Simulation summary

compound	symmetry	system	theory	remark	log10 of the equilibrium association constant K = [XY]/([X][Y]) in dilute solution at 100 °C (pair and free-solute concentrations per host atom)	log10 of the equilibrium association constant K = [XY]/([X][Y]) in dilute solution at 400 °C (pair and free-solute concentrations per host atom)
molybdenum (Mo)	Im-3m, cubic	pair of substitutional silicon (replacing molybdenum) and interstitial carbon atoms, supercell size: 108 sites	r²SCAN	not checked against measurements; the interaction reaches far, so further shells and periodic images may matter; only an order of magnitude, with no vibrational entropy	9.3	5.3